## LuBiWO6 in C2/m
DFT-HSE06 results
theoretical energy band gap: 3.48 eV

## InAl2P3 in Cmc21
HSEsol results
cell volume per atom: 21.7 A^3/atom